Computed values

According to r2SCAN meta-GGA, BaP in P-62m (on the lattice of CaP) has a calculated band gap of 0.15 eV. According to BLYP, BaNa2La in P4/mmm has a lowest optical phonon at the zone centre (negative if imaginary) of 34.84 cm⁻¹. At the DFT-LDA level, CsRbAu2Te2Se4 in C2 (remark: doubtful: it includes the strain energy of another functional's geometry) shows a formation energy of -0.38 eV/atom. According to PET-OMAD-S (machine-learned potential), AuCuIn2Te4 in I-4 has a lowest optical phonon at the zone centre (negative if imaginary) of 30.95 cm⁻¹. According to optB88-vdW, LaIrGe3 in I4mm has a density of states within about 0.2 eV of the Fermi level of 0.292 states/eV per atom. At the AM05 level, hexagonal delafossite YCuO2 (at 2.5 GPa) shows a calculated smallest direct gap of 2.787 eV. According to optPBE-vdW, NiCu4 in I4/m (+2.4% biaxial strain in the (001) plane, other dimensions held) has a density of states within about 0.2 eV of the Fermi level of 0.458 states/eV per atom, an energy relative to the unstrained cell of 11.43 meV/atom and a mean in-plane stress, positive in tension of 6.287 GPa. According to HSE06 hybrid DFT, LaGdY2Bi2 in C2/m has a magnetic moment of 1.54 μB/atom. According to HSE06 hybrid DFT, dihafnium sulfide (Hf2S) in P63/mmc (+1.2% biaxial strain in the (10-10) plane) has an energy relative to the unstrained cell of 4.986 meV/atom and a mean in-plane stress, positive in tension of 3.368 GPa. At the BLYP level, Cd3ZnS3Te in R3m shows a volume of 28.8 Å³/atom. According to PBEsol+SOC, Ti2CoAl3 in R-3m (on the lattice of Ti2AgAl3) has a density of states within about 0.2 eV of the Fermi level of 1.178 states/eV per atom. At the GGA-PBEsol level, RuCuZn in P4/nmm (on the lattice of RuCuAl) shows a calculated band gap of 0.00 eV. According to PET-OMat-S (machine-learned potential), LaScAsTe in R3m (remark: without LO-TO splitting) has a highest zone-center phonon of 225 cm-1. According to r2SCAN-L, RuAg in P3m1 (on the lattice of RuIr) has a density of states within about 0.2 eV of the Fermi level of 0.971 states/eV per atom. According to r2SCAN+D3(BJ), HfNbSe4 in P2/m has a density of states within about 0.2 eV of the Fermi level of 0.421 states/eV per atom. At the r2SCAN meta-GGA level, chromium gallium carbide (Cr2GaC) in C2/m shows a formation energy of -0.07 eV/atom. At the DD-r2SCANH level, Na2InRhCl6 in R3 shows a magnetic moment of 0.20 μB/atom. At the r2SCAN+SOC level, BaSrCuO2Se in I4/mmm (+1.5% biaxial strain in the (001) plane, other dimensions held) shows a density of states within about 0.4 eV of the Fermi level of 0.337 states/eV per atom, an energy relative to the unstrained cell of 5.785 meV/atom and a mean in-plane stress, positive in tension of 3.000 GPa. At the GGA-PBEsol level, CuAgZnGeS4 in I-4 shows a volume of 19.5 Å³/atom. At the DFT-LDA level, In4S4TeSe in Imm2 (+1.5% shear strain between [010] and [001]) shows a calculated band gap of 1.33 eV. At the rVV10 level, SnGe3O4 in P1 shows a highest zone-centre vibration of the computed cell of 532.8 cm⁻¹ and an energy of mixing from GeO and SnO in the Pca21 structure of -6.916 meV/atom. At the r2SCAN meta-GGA level, CdHgSeTe in P3m1 (remark: without LO-TO splitting) shows a highest zone-center phonon of 170 cm-1. At the HSE06 hybrid DFT level, YCo2Ge2 in I4/mmm (+3% biaxial strain in the (001) plane, other dimensions held) shows a lowest optical phonon at the zone centre (negative if imaginary) of 130.3 cm⁻¹. At the DFT-LDA level, HfVGe2 in Imm2 shows a density of states within about 0.2 eV of the Fermi level of 0.898 states/eV per atom and a mean Fermi velocity of 2.328 10⁵ m/s.